First-principles data

1. RuScZn (space group I4mm): r²SCAN states at the Fermi level per eV per atom of its element (Sc 3d) 0.68, states at the Fermi level per eV per atom of its element (Ru 4d) 0.56, states at the Fermi level per eV per atom of its element (Zn 3d) 0.012
2. Al2Fe3Mn (space group Cmmm): r²SCAN states at the Fermi level per eV per atom of its element (Mn 3d) 0.49, states at the Fermi level per eV per atom of its element (Fe 3d) 0.55, states at the Fermi level per eV per atom of its element (Al 3p) 0.20
3. Cr2FeIr8 (space group C2/m): r²SCAN states at the Fermi level per eV per atom of its element (Cr 3d) 0.76, states at the Fermi level per eV per atom of its element (Fe 3d) 0.65, states at the Fermi level per eV per atom of its element (Ir 5d) 0.70
4. YNi2Zn5 (space group Immm): r²SCAN states at the Fermi level per eV per atom of its element (Y 4d) 0.77, states at the Fermi level per eV per atom of its element (Ni 3d) 0.49, states at the Fermi level per eV per atom of its element (Zn 3d) 0.009
5. CuIrSr2 (space group R3m): r2SCAN+rVV10 states at the Fermi level per eV per atom of its element (Sr 4d) 0.30, states at the Fermi level per eV per atom of its element (Ir 5d) 0.71, states at the Fermi level per eV per atom of its element (Cu 3d) 0.38
6. Ba4Pd4Si3 (space group C2/c): r²SCAN states at the Fermi level per eV per atom of its element (Ba 5d) 0.35, states at the Fermi level per eV per atom of its element (Pd 4d) 0.18, states at the Fermi level per eV per atom of its element (Si 3p) 0.46
7. AuGa2Mg2 (space group C2/m): r²SCAN states at the Fermi level per eV per atom of its element (Au 5d) 0.058, states at the Fermi level per eV per atom of its element (Ga 4s) 0.052, states at the Fermi level per eV per atom of its element (Ga 4p) 0.39
8. Bi4PY5 (space group I4/m): r2SCAN+rVV10 states at the Fermi level per eV per atom of its element (Y 4d) 0.15, states at the Fermi level per eV per atom of its element (Bi 6s) 0.001, states at the Fermi level per eV per atom of its element (Bi 6p) 0.10, states at the Fermi level per eV per atom of its element (P 3p) 0.046
9. Ba3InTi2O9 (space group P-3m1): r²SCAN states at the Fermi level per eV per atom of its element (Ba 5d) 0.034, states at the Fermi level per eV per atom of its element (In 5s) 0.00, states at the Fermi level per eV per atom of its element (In 5p) 0.014, states at the Fermi level per eV per atom of its element (Ti 3d) 0.014, states at the Fermi level per eV per atom of its element (O 2p) 0.57
10. Ba2Pd5Sn4 (space group Fmmm): r²SCAN states at the Fermi level per eV per atom of its element (Ba 5d) 0.71, states at the Fermi level per eV per atom of its element (Pd 4d) 0.27, states at the Fermi level per eV per atom of its element (Sn 5s) 0.067, states at the Fermi level per eV per atom of its element (Sn 5p) 0.69
11. Cu2HfZn2 (space group Pmmn): r²SCAN states at the Fermi level per eV per atom of its element (Hf 5d) 1.00, states at the Fermi level per eV per atom of its element (Cu 3d) 0.11, states at the Fermi level per eV per atom of its element (Zn 3d) 0.011
12. SrGa3(BO3)4 (space group R32): r²SCAN states at the Fermi level per eV per atom of its element (Sr 4d) 0.028, states at the Fermi level per eV per atom of its element (Ga 4s) 0.002, states at the Fermi level per eV per atom of its element (Ga 4p) 0.003, states at the Fermi level per eV per atom of its element (B 2p) 0.005, states at the Fermi level per eV per atom of its element (O 2p) 0.26
13. HfPd2Pt5 (space group Fmmm): r²SCAN states at the Fermi level per eV per atom of its element (Hf 5d) 0.35, states at the Fermi level per eV per atom of its element (Pd 4d) 0.65, states at the Fermi level per eV per atom of its element (Pt 5d) 0.91
14. NiPd6In5 (space group Immm): r²SCAN states at the Fermi level per eV per atom of its element (Ni 3d) 1.19, states at the Fermi level per eV per atom of its element (Pd 4d) 0.21, states at the Fermi level per eV per atom of its element (In 5s) 0.078, states at the Fermi level per eV per atom of its element (In 5p) 0.29
15. CaPd2Si3 (space group C2/m): r²SCAN states at the Fermi level per eV per atom of its element (Ca 3d) 0.23, states at the Fermi level per eV per atom of its element (Pd 4d) 0.19, states at the Fermi level per eV per atom of its element (Si 3p) 0.26
16. CaGa2Zn5 (space group Immm): r²SCAN states at the Fermi level per eV per atom of its element (Ca 3d) 0.26, states at the Fermi level per eV per atom of its element (Zn 3d) 0.008, states at the Fermi level per eV per atom of its element (Ga 4s) 0.034, states at the Fermi level per eV per atom of its element (Ga 4p) 0.36
17. Ag2Ba3O9Pu (space group P-3m1): r²SCAN states at the Fermi level per eV per atom of its element (Ag 4d) 0.35, states at the Fermi level per eV per atom of its element (Ba 5d) 0.003, states at the Fermi level per eV per atom of its element (Pu 6d) 0.008, states at the Fermi level per eV per atom of its element (Pu 5f) 0.25, states at the Fermi level per eV per atom of its element (O 2p) 0.11
18. MgN6Sc5 (space group C2/m): r²SCAN states at the Fermi level per eV per atom of its element (Sc 3d) 0.071, states at the Fermi level per eV per atom of its element (N 2p) 0.45
19. Ag2Cs6O (space group P63mc): r²SCAN states at the Fermi level per eV per atom of its element (Ag 4d) 0.002, states at the Fermi level per eV per atom of its element (O 2p) 0.074
20. NbPd6Sb (space group P4/mmm): r²SCAN states at the Fermi level per eV per atom of its element (Nb 4d) 1.08, states at the Fermi level per eV per atom of its element (Pd 4d) 0.37, states at the Fermi level per eV per atom of its element (Sb 5s) 0.022, states at the Fermi level per eV per atom of its element (Sb 5p) 1.18
21. BaLaTe4 (space group C2/m): r2SCAN+rVV10 states at the Fermi level per eV per atom of its element (Ba 5d) 0.075, states at the Fermi level per eV per atom of its element (La 5d) 0.093, states at the Fermi level per eV per atom of its element (La 4f) 0.057, states at the Fermi level per eV per atom of its element (Te 5s) 0.012, states at the Fermi level per eV per atom of its element (Te 5p) 0.46
22. AgAlLa6 (space group I4/mmm): r²SCAN states at the Fermi level per eV per atom of its element (La 5d) 0.88, states at the Fermi level per eV per atom of its element (La 4f) 0.10, states at the Fermi level per eV per atom of its element (Ag 4d) 0.079, states at the Fermi level per eV per atom of its element (Al 3p) 0.44
23. C15 Al2U: r²SCAN states at the Fermi level per eV per atom of its element (U 6d) 0.77, states at the Fermi level per eV per atom of its element (U 5f) 1.16, states at the Fermi level per eV per atom of its element (Al 3p) 0.23
24. CuS5Sr2Ta (space group Cmc21): r²SCAN states at the Fermi level per eV per atom of its element (Sr 4d) 0.013, states at the Fermi level per eV per atom of its element (Cu 3d) 0.15, states at the Fermi level per eV per atom of its element (Ta 5d) 0.23, states at the Fermi level per eV per atom of its element (S 3p) 0.074